Crystal & Symmetry & Case & Theory & Remark & Result & observed \\
\hline
Al3GaP3As (11-20) & #156 & 5.8 Å thick film & HSE06 & - & surface energy σ 0.9 J m⁻² & - \\
SrIr4Ga2Ge4 & I-42m & - & r2SCAN+SOC & doubtful: it includes the strain energy of another functional's geometry & heat of formation -0.5 eV/atom & - \\
CrAsTe & #29 & - & LDA & - & net magnetization 1.0 μ_B/atom & - \\
Ni6SbTe2 & I4mm & (100) surface, 3.8 Å film & r2SCAN & - & D(E) averaged from about 0.2 eV below to about 0.2 eV above EF 1.234 states/eV per atom & - \\
Pd2Co3Fe (11-20) & #156 & 3.9 Å thick film & HSEsol & doubtful & spin polarization P close to the Fermi level -19.58 % & - \\
AlNiNO (101) & #129 & 6.3 Å thick film & HSE06 & - & ionization potential 4.3 eV & - \\
Al7Ga2W2 & #12 & - & PET-OMat-S (machine-learned potential) & without LO-TO splitting & highest Γ-point phonon frequency 361 cm⁻¹ & - \\
HgPbK2Cl6 & #146 & Ba_K (site 2 of 2), on 1 of 6 sublattice sites & optB88-vdW & - & computed widest gap in the density of states around EF 1.363 eV; computed highest occupied to lowest unoccupied eigenvalue gap 0.157 eV & - \\
Zn3Hg2Te5 & #160 & - & r2SCAN & - & mh* (harmonic average over directions) 0.131 mₑ & - \\
InRbCs2I4 & #10 & Te_I (next to 3 Cs, 1 In and 2 Rb), on 1 of 16 sublattice sites & HSE06 & - & ΔE_sub 1.9 eV & - \\
B2 USb & - & - & LDA & - & D(E) averaged from about 0.4 eV below to about 0.4 eV above EF 2.809 states/eV per atom; spin polarization P close to the Fermi level 70.66 %; largest local spin magnetic moment μ_spin 2.157 μ_B & USb (phase not stated): ordered moment 2.82 μB (for U, 4.2 K) \\
ZnBa2O3 & #15 & - & r2SCAN & - & heat of formation -2.5 eV/atom & - \\
Mo4S4Se3Te & Cm & neutral Se vacancy (site 1 of 3), 24-atom cell & HSE06+D3(BJ) & - & computed widest gap in the density of states around EF 0.266 eV; computed highest occupied to lowest unoccupied eigenvalue gap 0.266 eV; net spin magnetisation per cell 0.000 μ_B; largest local spin magnetic moment μ_spin 0.026 μ_B & - \\
rutile VO2 & - & - & vdW-DF-cx & - & D(E) averaged from about 0.4 eV below to about 0.4 eV above EF 0.546 states/eV per atom; spin polarization P close to the Fermi level 77.88 %; largest local spin magnetic moment μ_spin 0.994 μ_B & - \\
InIr2Mg & #225 & Cd_Mg, on 1 of 8 sublattice sites & HSEsol & - & D(E) averaged from about 0.4 eV below to about 0.4 eV above EF 0.233 states/eV per atom & - \\
SnTi2N & #194 & V_Ti (q = 0), 32-atom simulation cell, with respect to the elemental phases & r2SCAN & - & formation enthalpy 2.0 eV & - \\
SnHgCa (10-10) & #186 & 8.3 Å thick film & r2SCAN & - & vacuum work function 4.0 eV & - \\
HfCs2Cl5I & #107 & - & HSE06 & - & mh* (harmonic average over directions) 1.113 mₑ & - \\
Al2PbSrO6 & #225 & - & HSE06 & - & D(E) averaged from about 0.4 eV below to about 0.4 eV above EF 0.373 states/eV per atom; G_VRH 59.52 GPa; isotropic Young's modulus in the Voigt–Reuss–Hill (VRH) scheme 160.2 GPa; maximum phonon frequency at Γ (simulation cell) 788.8 cm⁻¹; VRH Poisson's ratio 0.346; vL (polycrystal) 6.019 km/s & - \\
Mg2STe (11-20) & #160 & 12.8 Å thick film & PBEsol & - & ionization potential 5.6 eV & - \\
Ga2NiRuLa (100) & #129 & 8.7 Å thick film & MS-PBEl & - & computed electronic band gap 0.0 eV & - \\
NbPt2S3Te3 & Cm & - & r2SCAN+rVV10 & - & heat of formation -0.5 eV/atom & - \\
Ir2TbGe2 & #129 & - & TM & - & net magnetization 1.2 μ_B/atom & - \\
In3Au2PtY3 & #157 & - & HISS & - & D(E) averaged from about 0.4 eV below to about 0.4 eV above EF 0.394 states/eV per atom & - \\
Ga2Zn2Eu & #129 & - & PBEsol & doubtful & D(E) averaged from about 0.4 eV below to about 0.4 eV above EF 1.543 states/eV per atom & - \\
Zn2AgMg5 & #140 & Cd_Zn, 25% Cd doping & r2SCAN & - & D(E) averaged from about 0.4 eV below to about 0.4 eV above EF 0.304 states/eV per atom & - \\
hexagonal ZnS & - & Na_Zn, on 1 of 18 sublattice sites & HSE06 & - & computed widest gap in the density of states around EF 3.323 eV; computed highest occupied to lowest unoccupied eigenvalue gap 0.000 eV & undoped ZnS (2H, P63mc): band gap 3.91 eV (2 K, gap at Gamma) \\
SrH2O2 & #62 & Ca_Sr, on 1 of 8 sublattice sites & GW (G0W0@r2SCAN) & - & computed widest gap in the density of states around EF 6.694 eV; computed highest occupied to lowest unoccupied eigenvalue gap 6.694 eV & - \\
In2ZnSiO6 & #148 & Cd_Zn, on 1 of 4 sublattice sites & PBEsol & - & ΔE_sub 1.1 eV & - \\
SnTa2O6 (110) & #12 & 3.5 Å thick film & HSE06 & - & mean nearest-neighbor separation 1.910 Å; vertical distance between the film's topmost and bottommost nuclei 2.450 Å; minimum distance between any two atoms 1.821 Å & - \\
CdReMn2Ge2 & #66 & - & HISS & - & D(E) averaged from about 0.4 eV below to about 0.4 eV above EF 0.311 states/eV per atom; spin polarization P close to the Fermi level -51.33 %; largest local spin magnetic moment μ_spin 4.452 μ_B; energy of mixing ΔE_mix (reference states: Mn3CdGe2 and Re3CdGe2, both in space group P6/mmm) -66.36 meV/atom & - \\
TcBa3O6 & #12 & - & r2SCAN & - & D(E) averaged from about 0.2 eV below to about 0.2 eV above EF 0.680 states/eV per atom & - \\